{"compound": "K2BiIO6", "space_group": "Fm-3m, cubic", "method": "r2SCAN + spin-orbit coupling", "valence-band spin splitting Δv [meV]": 0.00, "coefficient α of the SOC-induced valence-band spin splitting [eV Å]": 0.00, "energy separation of the spin-split conduction bands [meV]": 0.00, "linear spin-splitting coefficient of the conduction band [eV Å]": 0.00}
{"compound": "BaScIrO6", "space_group": "P312, trigonal", "method": "r2SCAN meta-GGA", "B/G ratio": 2.77, "longitudinal wave velocity [km/s]": 4.73, "transverse sound velocity [km/s]": 2.34, "average speed of sound [km/s]": 2.62, "Debye temperature (ΘD) [K]": 312, "minimum lattice thermal conductivity κ_min [W/mK]": 0.84}
{"compound": "NbFe2", "space_group": "Fd-3m, cubic", "method": "r2SCAN meta-GGA", "interband imaginary permittivity ε″ at 3 eV": 18, "interband imaginary permittivity ε″ at 5 eV": 11}
{"compound": "SrLa2Ni2", "space_group": "P4/mbm, tetragonal", "method": "r2SCAN meta-GGA", "E_form [eV atom⁻¹]": -0.05}
{"compound": "LiInHfCl6", "space_group": "P-31c", "method": "r2SCAN+rVV10", "magnitude of CQ(In) [MHz]": 28.1, "highest In NQR frequency [MHz]": 4.68, "Vzz(Hf) [×10²¹ V/m²]": -1.29, "η of the EFG at Hf": 0.00, "magnitude of CQ(Hf) [MHz]": 105, "highest Hf NQR frequency [MHz]": 22.5}
{"compound": "NbFeIrPt", "space_group": "I-4m2, tetragonal", "method": "r2SCAN meta-GGA", "ε1 at 633 nm": 13, "ε″(633 nm)": 31}
{"compound": "K4GeO4", "space_group": "P-1", "method": "r2SCAN + spin-orbit coupling", "valence-band spin splitting Δv [meV]": 0.00, "coefficient α of the SOC-induced valence-band spin splitting [eV Å]": 0.00, "energy separation of the spin-split conduction bands [meV]": 0.00, "linear spin-splitting coefficient of the conduction band [eV Å]": 0.00}
{"compound": "CsNaAsCl6", "space_group": "P312", "method": "r2SCAN+rVV10", "Cs 5p electron count per atom (filled states)": 6.0, "occupied Cs 5p band center relative to the valence band maximum [eV]": -6.95, "As 4s electron count per atom (filled states)": 1.7, "occupied As 4s band center relative to the valence band maximum [eV]": -10.70, "As 4p electron count per atom (filled states)": 2.3, "Cl 3p electron count per atom (filled states)": 5.5}
{"compound": "Pd2CuZn3", "space_group": "P4/mmm, tetragonal", "method": "r2SCAN meta-GGA", "elastic stiffness constant C11 [GPa]": 183, "elastic stiffness constant C12 [GPa]": 131, "elastic stiffness constant C13 [GPa]": 141, "elastic stiffness constant C33 [GPa]": 169, "elastic stiffness constant C44 [GPa]": 90.5, "elastic stiffness constant C66 [GPa]": 78.6}
{"compound": "Ba5Mg4Ga", "space_group": "P4/mmm, tetragonal", "method": "r2SCAN meta-GGA", "dip position in the reflection spectrum [nm]": 700, "reflectivity at the dip [%]": 49}
{"compound": "Ni2CoMn3(PO4)6", "space_group": "P1", "method": "r2SCAN+U", "elastic stiffness constant C24 [GPa]": -14.6, "elastic stiffness constant C25 [GPa]": 4.6, "elastic stiffness constant C26 [GPa]": -22.4, "elastic stiffness constant C34 [GPa]": -11.5, "elastic stiffness constant C35 [GPa]": -13.2, "elastic stiffness constant C36 [GPa]": -10.0}
{"compound": "Sr3ZnIn", "space_group": "Cmcm", "method": "r2SCAN meta-GGA", "average Bader volume of Sr [Å3]": 27.0, "average Bader volume of Zn [Å3]": 45.6, "average Bader volume of In [Å3]": 55.0}
{"compound": "BaYMnTe4", "space_group": "P21/m", "method": "r2SCAN+rVV10", "electron density-of-states effective mass [m_0]": 1.9, "effective density of states in the conduction band at 300 K [cm⁻³]": 6.6e+19, "energy separation to the next conduction band of the same spin [eV]": 0.02, "hole mass [m_0]": 0.15, "valence-band density-of-states effective mass [m_0]": 2.0, "NV (300 K) [cm⁻³]": 7.1e+19}
{"compound": "Pd6CuAg2", "space_group": "Fmmm, orthorhombic", "method": "r2SCAN meta-GGA", "palladium 4d density of states at the Fermi energy per eV per palladium atom": 0.94, "copper 3d density of states at the Fermi energy per eV per copper atom": 0.21, "silver 4d density of states at the Fermi energy per eV per silver atom": 0.12}
{"compound": "CuMnTaO6", "space_group": "P4_2nm, tetragonal", "method": "r2SCAN+U", "E(VB) − E(VB−1) in the spin channel of the valence-band maximum [eV]": 0.32}
{"compound": "Zr2TaRu5Si2", "space_group": "P4/mbm, tetragonal", "method": "r2SCAN meta-GGA", "Vzz(Zr) [×10²¹ V/m²]": 3.83, "η of the EFG at Zr": 0.75, "magnitude of CQ(Zr) [MHz]": 16.3, "highest Zr NQR frequency [MHz]": 4.49, "Vzz(Ta) [×10²¹ V/m²]": -1.40, "η of the EFG at Ta": 0.00}